When bis(ethylcyclopentadienyl)ruthenium adsorbed on a full inhibitor layer of CF3COOH (bound by CF3COOH → C2O2F3* + ½ H2; 6.1 per nm²), less one molecule per cell, on bare Cu(111) surface (cell footprint 1.48 nm²) is calculated with rev-vdW-DF2//r2SCAN+rVV10 (remark: not checked against measurements; the adsorbed precursor is ionized, so this holds only at about one per cell), the molecular adsorption energy (negative if bound) is -0.94 eV.
When a C atom (in C6H10; bonded to 2 C, and to Si of the surface) of reacted 3-hexyne (inserted into a surface Si-O bond) on dried a-SiO2 slab with a free OH coverage of 1.4 nm⁻² and strained Si exposed at the surface (coverage = 0.69/nm2) is calculated with r2SCAN ΔSCF on r2SCAN+rVV10 geometries (remark: not checked against measurements; one small patch, and a learned potential made the glass; the surface is metastable, as it has a lower form; other products may be lower), the core-level C 1s binding-energy shift (relative to C bonded to 2 C in gaseous hexyne) is -0.53 eV, the initial-state part of the C 1s shift (relative to C bonded to 2 C in gaseous hexyne) is 0.69 eV and the final-state (screening) part of the C 1s shift (relative to C bonded to 2 C in gaseous hexyne) is -1.22 eV.
When Ag_Ta in B-tantalum pentoxide in C2/c, no. 15 is calculated with r2SCAN meta-GGA (remark: this charge state isn't settled), the silver Bader net charge at a total defect charge of +4 is 1.45 e, the silver Bader net charge at a total defect charge of 0 is 1.65 e and the silver Bader net charge at a total defect charge of -2 is 1.39 e.
When the SiH2N(CH3)2* fragmentation step giving N(CH3)2* + SiH2* on an Mo(110) slab is calculated with rev-vdW-DF2, the breaking N-Si bond distance at the TS is 2.59 Å, the transition-state imaginary-mode wavenumber with immobile slab atoms, sign dropped is 107 cm-1, the net charge on the adsorbate at the saddle point (Bader partitioning) is -0.69 e and the ZPE difference between transition state and initial state is -0.07 eV.
When the reaction cyclo[C(CHCH)CH(O)CHCHCHCH]* + O* → cyclo[C(CHC)CH(O)CHCHCHCH]* + OH* on Ru(10-15) is calculated with optB88-vdW//rev-vdW-DF2 (remark: the same calculation in rev-vdW-DF2 missed its lab check), the ΔE‡ from the separately adsorbed reactants is 1.31 eV.
When inward diffusion of N at the Si-terminated hexagonal MoSi2(10-11) surface (1.4 nitrogen atoms nm⁻², surface to subsurface (depth ≤ 2.15 Å), most stable site in each region) is calculated with r2SCAN+rVV10 on rescaled rev-vdW-DF2 geometries (remark: not checked against measurements), the overall activation barrier E_a (not ZPE-corrected) is 1.31 eV.
We ran B3LYP-D4/C-PCM with 12 explicit outer waters on [Ga(NH3)2(OH)(H2O)3]²⁺(aq) (octahedral, spin multiplicity 1) and found that its avg. d(Ga–NH3) is 2.066 Å, its mean Ga–O(hydroxido) bond length is 1.937 Å, its mean gallium–oxygen distance for inner-sphere water ligands is 2.059 Å, its no. of H-bonds donated to outer H₂O is 8 and its hydrogen-bond number N_HB (donor: outer waters, acceptor: solute) is 2.
We ran RPBE//rev-vdW-DF2 on Al(C2H5)3Cl adsorbed on the Al/Ir-terminated IrAl(110) surface (remark: the same calculation in rev-vdW-DF2 missed its lab check; a bond is so stretched that an adsorbate may be little more than its pieces; some starts fell apart, so it may be short-lived) and found that its formation energy relative to Al(s), CH4(g), HCl(g) and H2(g) is 4.29 eV.
We ran r2SCAN + transition-state theory on interstitial H in amorphous In-Ga oxide (In:Ga = 1:5) (180-atom sample no. 2) (remark: a learned potential made the glass; not checked against measurements) and found that its proton/deuteron diffusivity ratio (100 °C) is 1.1, its proton/deuteron diffusivity ratio (200 °C) is 1.1, its proton/deuteron diffusivity ratio (300 °C) is 1.2 and its proton/deuteron diffusivity ratio (400 °C) is 1.2.
We ran r2SCAN+rVV10 on a free-standing (001) slab of monoclinic (P21/c) Hf0.5Zr0.5O2 with 6 cation layers (interleaved Hf and Zr planes, each face modified by 2 replacement(s) of one O with 2 F per 27 Å² cell) (remark: not checked against measurements) and found that its surface energy γ (mean of both faces, relative to the crystal and free HF and H2O at 0 K) is -0.96 J m⁻², its energy measured from bulk monoclinic (P21/c) and reservoirs of free HF and H2O at 0 K is -264.4 meV per cation, its parent bulk phase energy with the monoclinic (P21/c) bulk set to zero is 0.4 meV per cation, its ΔE per O → 2 F exchange vs. the bare slab (HF in, H2O out, negative if favorable) is -2.392 eV, its absolute vacuum-level difference between the two surfaces is 0.02 eV and its ionisation energy minus that of the adsorbate-free film (taken from the bulk valence band edge, mean of both sides) is 1.74 eV.
We ran r2SCAN+rVV10 on CH2-adsorbed hydroxylated m-HfO2 (-111) surface, 2.3 bridging and 2.3 terminal OH groups/nm² (coverage 0.76 per nm², reacted: CH3 (with H from the surface, on O)) (remark: not checked against measurements; other products may be lower) and found that its reaction energy for chemisorption from the gas, with reaction at the surface (negative = exothermic) is -3.78 eV.
We ran PBEsol on rescaled r2SCAN geometries on a freestanding 0.67-nm-thick (111)-oriented thin film of cubic iridium in Fm-3m, no. 225 (3 atomic layers thick, [1-21] transport direction, T = 300 K) (remark: not checked against measurements) and found that its ballistic-limit G/W (chemical potential shift Δμ = -0.2 eV) is 18.0 G₀/nm, its ballistic-limit G/W (chemical potential shift Δμ = -0.1 eV) is 17.8 G₀/nm, its ballistic-limit G/W (chemical potential shift Δμ = +0.1 eV) is 17.4 G₀/nm and its ballistic-limit G/W (chemical potential shift Δμ = +0.2 eV) is 16.9 G₀/nm.
When outward hopping of S atoms at the NiSi(111) surface with Ni/Si termination (axes b < a < c, 1.3 S atoms/nm², from its most stable site up to 2.15 Å deep to that on the surface) is calculated with RPBE on rescaled rev-vdW-DF2 geometries (remark: not checked against measurements; a whole plane shifted sideways, so it may depend on the slab's size; metastable, as a structure with a displaced host atom lies over 1 eV lower; the saddle leads to a state with a displaced host atom), the overall activation barrier E_a (not ZPE-corrected) is 0.01 eV.
We ran ωB97M-V//ωB97X-D3(BJ) on gaseous SF6 (name: sulfur hexafluoride) (remark: not checked against measurements; unsure, as CCSD(T) disagrees) and found that its vertical ionization energy is 15.30 eV.
When tetragonal LaNi2Sn2 in I4/mmm, no. 139 (at the r2SCAN equilibrium geometry) is calculated with HSE06 hybrid DFT, the areal ballistic conductance for transport normal to the (001) plane is 0.668 ×10¹⁵ S/m², the areal ballistic conductance for transport normal to the (100) plane is 0.534 ×10¹⁵ S/m², the areal ballistic conductance for transport normal to the (110) plane is 0.531 ×10¹⁵ S/m², the areal ballistic conductance for transport normal to the (101) plane is 0.583 ×10¹⁵ S/m² and the areal ballistic conductance for transport normal to the (111) plane is 0.554 ×10¹⁵ S/m².
When AlB2-type NbB2 in P6/mmm is calculated with HSE06 hybrid DFT (remark: not checked against measurements), the total Fermi surface area, summed over both spins is 50.7 Å⁻², the Fermi velocity averaged over the Fermi surface is 10.3 ×10⁵ m/s and the DOS at E_F is 0.295 states/(eV atom).